{"compound": "tetragonal titanium tungsten arsenide (Ti2W3As4)", "space_group": "P42/m, No. 84", "method": "DFT (r2SCAN)", "density [g/cm³]": 10.11, "energy above competing phases [meV/atom]": 35, "cohesive energy [eV/atom]": 5.44, "states at Fermi level [per eV per atom]": 0.34}
{"compound": "monoclinic scandium niobium oxide (ScNbO4)", "space_group": "P21/c, No. 14", "method": "DFT (r2SCAN)", "density [g/cm³]": 4.70, "energy above competing phases [meV/atom]": 38, "cohesive energy [eV/atom]": 6.96}
{"compound": "hexagonal lead manganese technetium oxide (Pb2MnTcO6)", "space_group": "P63mc, No. 186", "method": "r²SCAN+rVV10", "density [g/cm³]": 8.63, "energy above competing phases [meV/atom]": 41, "cohesive energy [eV/atom]": 4.98}
{"compound": "tetragonal copper vanadium oxide (Cu2VO4)", "space_group": "I41/amd, No. 141", "system": "no spin", "method": "DFT (r2SCAN)", "density [g/cm³]": 5.10, "cohesive energy [eV/atom]": 4.98, "states at Fermi level [per eV per atom]": 0.604}
{"compound": "orthorhombic PbIBr", "space_group": "Pnma, No. 62", "method": "r²SCAN+rVV10", "density [g/cm³]": 7.00, "cohesive energy [eV/atom]": 2.90}
{"compound": "rhombohedral barium beryllium tin oxide (Ba2Be2SnO6)", "space_group": "R-3m, No. 166", "method": "DFT (r2SCAN)", "density [g/cm³]": 5.81, "energy above competing phases [meV/atom]": 45, "cohesive energy [eV/atom]": 5.61}
{"compound": "rhombohedral europium niobium oxide (EuNbO4)", "space_group": "R-3m, No. 166", "method": "DFT (r2SCAN)", "density [g/cm³]": 7.36, "energy above competing phases [meV/atom]": 148, "cohesive energy [eV/atom]": 6.34}
{"compound": "trigonal rhenium beryllium silicide (Re2BeSi3)", "space_group": "P3112, No. 151", "method": "DFT (r2SCAN)", "density [g/cm³]": 10.53, "cohesive energy [eV/atom]": 5.88}